DFT results

Calculations on C₃H₆Br₂Cu₂N₆ (space group P2₁/m, no. 11) with r2SCAN+rVV10 yield a per-atom electron population of the occupied Cu(3d) states of 9.8, a DOS-weighted average of E − E_VBM over occupied Cu 3d states of -0.98 eV, a per-atom electron population of the occupied C(2p) states of 1.8, a DOS-weighted average of E − E_VBM over occupied C 2p states of -7.66 eV, a per-atom electron population of the occupied N(2p) states of 3.7 and a DOS-weighted average of E − E_VBM over occupied N 2p states of -5.82 eV. Calculations on Pt₇Ni₄ (space group P-1, no. 2) with r²SCAN yield a per-atom electron population of the occupied Ni(3d) states of 8.7, a barycentre of the filled part of the Ni 3d band referenced to the Fermi energy of -2.22 eV, a per-atom electron population of the occupied Pt(5d) states of 9.0 and a barycentre of the filled part of the Pt 5d band referenced to the Fermi energy of -3.67 eV. Calculations on AuLa₄O₇ (space group C2/m, no. 12) with r²SCAN yield a per-atom electron population of the occupied O(2p) states of 4.8 and a barycentre of the filled part of the O 2p band referenced to the Fermi energy of -3.90 eV. With r²SCAN, we obtain for AuRhHf (space group I4mm, no. 107) a per-atom electron population of the occupied Hf(5d) states of 2.9, a barycentre of the filled part of the Hf 5d band referenced to the Fermi energy of -2.79 eV, a per-atom electron population of the occupied Rh(4d) states of 8.4, a barycentre of the filled part of the Rh 4d band referenced to the Fermi energy of -2.24 eV, a per-atom electron population of the occupied Au(5d) states of 9.5 and a barycentre of the filled part of the Au 5d band referenced to the Fermi energy of -4.95 eV. With r²SCAN, we obtain for Au4Zn2AlSn (space group R-3m) a per-atom electron population of the occupied Sn(5s) states of 1.8, a barycentre of the filled part of the Sn 5s band referenced to the Fermi energy of -6.90 eV, a per-atom electron population of the occupied Sn(5p) states of 2.9 and a barycentre of the filled part of the Sn 5p band referenced to the Fermi energy of -3.38 eV. Calculations on MoLaN₃ (space group C2/c, no. 15) with r²SCAN yield a per-atom electron population of the occupied La(5d) states of 1.3, a DOS-weighted average of E − E_VBM over occupied La 5d states of -2.16 eV, a per-atom electron population of the occupied La(4f) states of 0.2, a DOS-weighted average of E − E_VBM over occupied La 4f states of -1.12 eV, a per-atom electron population of the occupied Mo(4d) states of 3.9 and a DOS-weighted average of E − E_VBM over occupied Mo 4d states of -3.33 eV. Calculations on ordered Rb₀.₅K₁.₅SeO₄ (space group P-3m1, no. 164) with r²SCAN yield a per-atom electron population of the occupied Rb(4p) states of 5.9, a DOS-weighted average of E − E_VBM over occupied Rb 4p states of -8.23 eV, a per-atom electron population of the occupied K(3p) states of 6.0, a DOS-weighted average of E − E_VBM over occupied K 3p states of -11.31 eV, a per-atom electron population of the occupied Se(4p) states of 1.4 and a DOS-weighted average of E − E_VBM over occupied Se 4p states of -4.67 eV. Calculations on AlIn₄Zn₃Sr₂ (space group P-4m2, no. 115) with r²SCAN yield a per-atom electron population of the occupied Zn(3d) states of 10, a barycentre of the filled part of the Zn 3d band referenced to the Fermi energy of -7.51 eV, a per-atom electron population of the occupied In(5s) states of 1.4, a barycentre of the filled part of the In 5s band referenced to the Fermi energy of -5.70 eV, a per-atom electron population of the occupied In(5p) states of 2.9 and a barycentre of the filled part of the In 5p band referenced to the Fermi energy of -2.49 eV. With r²SCAN, we obtain for InAu₈Sb₄ (space group P-1, no. 2) a per-atom electron population of the occupied Au(5d) states of 9.7, a barycentre of the filled part of the Au 5d band referenced to the Fermi energy of -4.53 eV, a per-atom electron population of the occupied In(5s) states of 1.5, a barycentre of the filled part of the In 5s band referenced to the Fermi energy of -5.24 eV, a per-atom electron population of the occupied In(5p) states of 2.0 and a barycentre of the filled part of the In 5p band referenced to the Fermi energy of -3.96 eV. Calculations on Zr₆SiBi₂ (space group P-62m, no. 189) with r²SCAN yield a per-atom electron population of the occupied Bi(6p) states of 3.6 and a barycentre of the filled part of the Bi 6p band referenced to the Fermi energy of -3.82 eV. With r2SCAN+rVV10, we obtain for Mg₃LaAs₃ (space group P6₃/mmc, no. 194) a per-atom electron population of the occupied La(5d) states of 2.0, a per-atom electron population of the occupied La(4f) states of 0.2, a DOS-weighted average of E − E_VBM over occupied La 4f states of -1.15 eV, a per-atom electron population of the occupied As(4s) states of 1.7, a DOS-weighted average of E − E_VBM over occupied As 4s states of -9.84 eV and a per-atom electron population of the occupied As(4p) states of 4.7. Calculations on C13H10N2O6S (space group P-1) with r2SCAN+rVV10 yield a per-atom electron population of the occupied C(2p) states of 2.7, a DOS-weighted average of E − E_VBM over occupied C 2p states of -4.92 eV, a per-atom electron population of the occupied H(1s) states of 0.6, a DOS-weighted average of E − E_VBM over occupied H 1s states of -6.20 eV, a per-atom electron population of the occupied O(2p) states of 4.6 and a DOS-weighted average of E − E_VBM over occupied O 2p states of -3.92 eV. With r²SCAN, we obtain for ZnRh₂Ba₃ (space group P2₁/c, no. 14) a per-atom electron population of the occupied Ba(5p) states of 6.0, a barycentre of the filled part of the Ba 5p band referenced to the Fermi energy of -13.91 eV, a per-atom electron population of the occupied Rh(4d) states of 8.9, a barycentre of the filled part of the Rh 4d band referenced to the Fermi energy of -1.81 eV, a per-atom electron population of the occupied Zn(3d) states of 10 and a barycentre of the filled part of the Zn 3d band referenced to the Fermi energy of -7.14 eV. Calculations on Sn₂InBa₈ (space group C2/m, no. 12) with r²SCAN yield a per-atom electron population of the occupied Ba(5p) states of 6.0, a barycentre of the filled part of the Ba 5p band referenced to the Fermi energy of -14.70 eV, a per-atom electron population of the occupied In(5s) states of 1.7, a barycentre of the filled part of the In 5s band referenced to the Fermi energy of -5.05 eV, a per-atom electron population of the occupied In(5p) states of 3.5 and a barycentre of the filled part of the In 5p band referenced to the Fermi energy of -0.95 eV. Calculations on UK₂RbBr₆ (space group R3, no. 146) with r2SCAN+U yield a per-atom electron population of the occupied Rb(4p) states of 6.0, a DOS-weighted average of E − E_VBM over occupied Rb 4p states of -11.34 eV, a per-atom electron population of the occupied K(3p) states of 6.0, a DOS-weighted average of E − E_VBM over occupied K 3p states of -14.10 eV, a per-atom electron population of the occupied U(6d) states of 1.7 and a per-atom electron population of the occupied U(5f) states of 3.2. With r2SCAN+rVV10, we obtain for La₈NSe₄S₃ (space group R-3m, no. 166) a per-atom electron population of the occupied La(5d) states of 1.8, a barycentre of the filled part of the La 5d band referenced to the Fermi energy of -2.94 eV, a per-atom electron population of the occupied La(4f) states of 0.2, a barycentre of the filled part of the La 4f band referenced to the Fermi energy of -2.46 eV, a per-atom electron population of the occupied N(2p) states of 4.0 and a barycentre of the filled part of the N 2p band referenced to the Fermi energy of -2.95 eV. Calculations on Ag₅Br₅Cl₂ (space group P-1, no. 2) with r2SCAN+rVV10 yield a per-atom electron population of the occupied Ag(4d) states of 9.8, a barycentre of the filled part of the Ag 4d band referenced to the Fermi energy of -2.88 eV, a per-atom electron population of the occupied Br(4p) states of 5.4, a barycentre of the filled part of the Br 4p band referenced to the Fermi energy of -2.76 eV, a per-atom electron population of the occupied Cl(3p) states of 5.6 and a barycentre of the filled part of the Cl 3p band referenced to the Fermi energy of -2.63 eV. With r²SCAN, we obtain for Au₆NiMg₅ (space group Immm, no. 71) a per-atom electron population of the occupied Ni(3d) states of 9.0, a barycentre of the filled part of the Ni 3d band referenced to the Fermi energy of -1.04 eV, a per-atom electron population of the occupied Au(5d) states of 9.8 and a barycentre of the filled part of the Au 5d band referenced to the Fermi energy of -5.03 eV. Calculations on SrAu2Ga5 (space group Immm) with r²SCAN yield a per-atom electron population of the occupied Au(5d) states of 9.5, a barycentre of the filled part of the Au 5d band referenced to the Fermi energy of -5.58 eV, a per-atom electron population of the occupied Ga(4s) states of 1.2, a barycentre of the filled part of the Ga 4s band referenced to the Fermi energy of -6.31 eV, a per-atom electron population of the occupied Ga(4p) states of 2.2 and a barycentre of the filled part of the Ga 4p band referenced to the Fermi energy of -3.90 eV. Calculations on AlAg₅Pd₆ (space group Cmmm, no. 65) with r²SCAN yield a per-atom electron population of the occupied Pd(4d) states of 9.5, a barycentre of the filled part of the Pd 4d band referenced to the Fermi energy of -2.40 eV, a per-atom electron population of the occupied Ag(4d) states of 9.8, a barycentre of the filled part of the Ag 4d band referenced to the Fermi energy of -4.29 eV, a per-atom electron population of the occupied Al(3p) states of 2.0 and a barycentre of the filled part of the Al 3p band referenced to the Fermi energy of -3.90 eV. With r2SCAN+rVV10, we obtain for C₁₈H₁₆O₄ (space group P-1, no. 2) a per-atom electron population of the occupied C(2p) states of 2.7, a DOS-weighted average of E − E_VBM over occupied C 2p states of -4.94 eV, a per-atom electron population of the occupied H(1s) states of 0.7, a DOS-weighted average of E − E_VBM over occupied H 1s states of -5.42 eV, a per-atom electron population of the occupied O(2p) states of 4.4 and a DOS-weighted average of E − E_VBM over occupied O 2p states of -3.94 eV. With r²SCAN, we obtain for In₂RhNiLa (space group P4/nmm, no. 129) a per-atom electron population of the occupied Rh(4d) states of 8.4, a barycentre of the filled part of the Rh 4d band referenced to the Fermi energy of -2.28 eV, a per-atom electron population of the occupied In(5s) states of 1.2, a barycentre of the filled part of the In 5s band referenced to the Fermi energy of -5.86 eV, a per-atom electron population of the occupied In(5p) states of 2.1 and a barycentre of the filled part of the In 5p band referenced to the Fermi energy of -2.53 eV. With r2SCAN+rVV10, we obtain for ThCe₃K₃Se₈ (space group R-3m, no. 166) a per-atom electron population of the occupied Th(5f) states of 0.6, a DOS-weighted average of E − E_VBM over occupied Th 5f states of -2.07 eV, a per-atom electron population of the occupied Se(4p) states of 4.7 and a DOS-weighted average of E − E_VBM over occupied Se 4p states of -2.64 eV. Calculations on Rh₆BaGe₄ (space group P-6m2, no. 187) with r²SCAN yield a per-atom electron population of the occupied Ba(5p) states of 5.9, a barycentre of the filled part of the Ba 5p band referenced to the Fermi energy of -12.84 eV, a per-atom electron population of the occupied Rh(4d) states of 8.4, a barycentre of the filled part of the Rh 4d band referenced to the Fermi energy of -2.43 eV, a per-atom electron population of the occupied Ge(4s) states of 1.4 and a barycentre of the filled part of the Ge 4s band referenced to the Fermi energy of -9.16 eV. With r²SCAN, we obtain for Ba2HfSnO6 (space group Fm-3m) a per-atom electron population of the occupied Sn(5p) states of 0.9, a DOS-weighted average of E − E_VBM over occupied Sn 5p states of -3.71 eV, a per-atom electron population of the occupied O(2p) states of 5.1 and a DOS-weighted average of E − E_VBM over occupied O 2p states of -1.70 eV. Calculations on In₂Rb₃Sb₃ (space group Cmcm, no. 63) with r2SCAN+rVV10 yield a per-atom electron population of the occupied Rb(4p) states of 6.0, a DOS-weighted average of E − E_VBM over occupied Rb 4p states of -12.33 eV, a per-atom electron population of the occupied In(5s) states of 1.2, a DOS-weighted average of E − E_VBM over occupied In 5s states of -5.85 eV, a per-atom electron population of the occupied In(5p) states of 1.9 and a per-atom electron population of the occupied Sb(5s) states of 1.6. Calculations on Cd₇P₁₀ (space group Fdd2, no. 43) with r²SCAN yield a per-atom electron population of the occupied Cd(4d) states of 10, a DOS-weighted average of E − E_VBM over occupied Cd 4d states of -8.49 eV, a per-atom electron population of the occupied P(3p) states of 4.0 and a DOS-weighted average of E − E_VBM over occupied P 3p states of -3.12 eV. Calculations on HfBa₄P₄ (space group P-43n, no. 218) with r2SCAN+rVV10 yield a per-atom electron population of the occupied Ba(5p) states of 6.0, a DOS-weighted average of E − E_VBM over occupied Ba 5p states of -12.89 eV, a per-atom electron population of the occupied Hf(5d) states of 3.1, a per-atom electron population of the occupied P(3p) states of 4.6 and a DOS-weighted average of E − E_VBM over occupied P 3p states of -1.10 eV. Calculations on MnLiAs₂O₇ (space group P1, no. 1) with r2SCAN+U yield a per-atom electron population of the occupied O(2p) states of 5.0 and a DOS-weighted average of E − E_VBM over occupied O 2p states of -3.30 eV. Calculations on InAu₂AgSr (space group I-4m2, no. 119) with r²SCAN yield a per-atom electron population of the occupied Ag(4d) states of 9.8, a barycentre of the filled part of the Ag 4d band referenced to the Fermi energy of -4.81 eV, a per-atom electron population of the occupied Au(5d) states of 9.8, a barycentre of the filled part of the Au 5d band referenced to the Fermi energy of -4.66 eV, a per-atom electron population of the occupied In(5s) states of 1.5 and a barycentre of the filled part of the In 5s band referenced to the Fermi energy of -5.42 eV. With r2SCAN+rVV10, we obtain for C₁₅H₁₈N₂O (space group P-1, no. 2) a per-atom electron population of the occupied N(2p) states of 3.7 and a DOS-weighted average of E − E_VBM over occupied N 2p states of -5.09 eV. Calculations on HgAgSe (space group C2/m, no. 12) with r2SCAN+rVV10 yield a per-atom electron population of the occupied Ag(4d) states of 9.8, a DOS-weighted average of E − E_VBM over occupied Ag 4d states of -3.97 eV, a per-atom electron population of the occupied Hg(5d) states of 9.9, a DOS-weighted average of E − E_VBM over occupied Hg 5d states of -6.70 eV, a per-atom electron population of the occupied Se(4p) states of 4.9 and a DOS-weighted average of E − E_VBM over occupied Se 4p states of -2.73 eV.